Within r²SCAN, CuNiZn2Ge (P2/c) (2 + 2 superlattice) is found to have an average bond length from Ni to its 11 closest atoms of 2.534 Å and an average bond length from Cu to its 11 closest atoms of 2.571 Å.